Calculations on Cs₃La₃Te₅S in Cm with r2SCAN+D3(BJ)-ATM (remark: doubtful: it includes the strain energy of another functional's geometry) yield a mixing energy relative to CsLaTe₂ and CsLaS₂ in the R3m structure of 10.27 meV/atom.